Computed values

Within DFT-PBEsol, TaV2Ru (110) [No. 216] (film thickness 8.6 Å) is found to have an E_surf of 3.0 J m⁻².

Within PET-OMat-S (machine-learned potential), Ti6In2N (111) [No. 225] (film thickness 14.3 Å) is found to have an E_surf of 1.5 J m⁻².

Pt4Sn (101) [No. 87] (film thickness 10.2 Å) was studied in DFT-HSE06 (remark: doubtful: it includes the strain energy of another functional's geometry), where its E_surf equals 1.7 J m⁻².

Within r2SCAN+D3(BJ), HfNbWC3 (11-20) [No. 156] (film thickness 6.3 Å) is found to have an E_surf of 3.5 J m⁻².

Within DFT-HSE06, Sr2CdAs2 (100) [No. 36] (film thickness 6.6 Å) is found to have an E_surf of 0.9 J m⁻².

The (100) surface of CdHgS2 [P-4m2] (14.5 Å film) was studied in r2SCAN+rVV10+SOC (remark: doubtful: it includes the strain energy of another functional's geometry), where its E_surf equals 0.5 J m⁻².

Mg3PtAl3Ge2 (10-10) [No. 189] (film thickness 5.8 Å) was studied in DFT-r2SCAN, where its E_surf equals 1.1 J m⁻².

Within BEEF-vdW, Rb2KAt3 (11-20) [No. 164] (film thickness 7.8 Å) (remark: doubtful: it includes the strain energy of another functional's geometry) is found to have an E_surf of 0.2 J m⁻².

MgVN2 (11-20) [No. 166] (film thickness 4.3 Å) was studied in SevenNet-0 (machine-learned potential), where its E_surf equals 1.6 J m⁻².

TaIr (100) [No. 51] (film thickness 13.7 Å) was studied in DFT-r2SCAN, where its E_surf equals 2.4 J m⁻².

Fe3Pt4Ni2 (100) [No. 12] (film thickness 7.8 Å) was studied in r2SCAN+rVV10 (remark: doubtful: it includes the strain energy of another functional's geometry), where its E_surf equals 2.5 J m⁻².

Within BLYP, the (100) surface of Co3Si [I4/mmm] (7.1 Å film) (remark: doubtful: it includes the strain energy of another functional's geometry) is found to have an E_surf of 1.8 J m⁻².

PtAu (100) [No. 65] (film thickness 6.9 Å) was studied in DFT-r2SCAN, where its E_surf equals 1.9 J m⁻².

Sc2Pt4AlGe (010) [No. 38] (film thickness 7.0 Å) was studied in DFT-PBEsol, where its E_surf equals 1.8 J m⁻².

The (110) surface of Mg5Pd4Ni [P4/mmm] (8.5 Å film) was studied in DFT-HSE06 (remark: doubtful: it includes the strain energy of another functional's geometry), where its E_surf equals 1.2 J m⁻².

Hf2NiC (110) [No. 63] (film thickness 9.8 Å) was studied in r2SCAN+rVV10 (remark: doubtful: it includes the strain energy of another functional's geometry), where its E_surf equals 3.0 J m⁻².

MnNiSn (110) [No. 216] (film thickness 4.1 Å) was studied in r2SCAN+rVV10, where its E_surf equals 1.5 J m⁻².

The (110) surface of CaY2Au2CuIn3 [Amm2] (3.6 Å film) was studied in PET-OMat-S (machine-learned potential), where its E_surf equals 0.9 J m⁻².

Within MACE-MPA-0 (machine-learned potential), ZrCoGe (001) [No. 129] (film thickness 12.8 Å) is found to have an E_surf of 1.5 J m⁻².

orthorhombic CrB (100) (film thickness 4.3 Å) was studied in DFT-PBEsol, where its E_surf equals 4.6 J m⁻².

monoclinic PbSeO4 (001) (film thickness 3.5 Å) was studied in DFT-PBEsol, where its E_surf equals 0.2 J m⁻².

KPbBi (10-10) [No. 186] (film thickness 12.0 Å) was studied in DFT (LDA) (remark: doubtful: it includes the strain energy of another functional's geometry), where its E_surf equals 0.6 J m⁻².

Within DFT (LDA), U2Co2Al (100) [No. 127] (film thickness 14.0 Å) (remark: doubtful: it includes the strain energy of another functional's geometry) is found to have an E_surf of 2.5 J m⁻².

Mg2HfGa5 (100) [No. 139] (film thickness 10.0 Å) was studied in DFT-r2SCAN, where its E_surf equals 1.0 J m⁻².

Within r2SCAN+SOC, the (11-20) surface of La2GaTe [R-3m] (10.8 Å film) (remark: doubtful: it includes the strain energy of another functional's geometry) is found to have an E_surf of 0.9 J m⁻².

Pt7Au2 (10-10) [No. 162] (film thickness 8.4 Å) was studied in WC (remark: doubtful: it includes the strain energy of another functional's geometry), where its E_surf equals 2.0 J m⁻².

Rh3Ni4 (101) [No. 139] (film thickness 7.8 Å) was studied in DFT-r2SCAN, where its E_surf equals 2.3 J m⁻².

HfPdAgAl (110) [No. 216] (film thickness 6.8 Å) was studied in DFT-HSE06 (remark: doubtful: it includes the strain energy of another functional's geometry), where its E_surf equals 1.5 J m⁻².

ordered PbSe0.8Te0.2 (100) [No. 71] (film thickness 8.7 Å) was studied in BEEF-vdW (remark: doubtful: it includes the strain energy of another functional's geometry), where its E_surf equals 0.3 J m⁻².

ScTi2Ga4 (101) [No. 139] (film thickness 4.2 Å) was studied in BEEF-vdW (remark: doubtful: it includes the strain energy of another functional's geometry), where its E_surf equals 1.4 J m⁻².

Within DFT (LDA), SrIr4Ga2Ge4 (001) [No. 121] (film thickness 4.5 Å) (remark: doubtful: it includes the strain energy of another functional's geometry) is found to have an E_surf of 1.9 J m⁻².

Within r2SCAN+rVV10+SOC, RaFAt (100) [No. 129] (film thickness 9.6 Å) (remark: doubtful: it includes the strain energy of another functional's geometry) is found to have an E_surf of 0.5 J m⁻².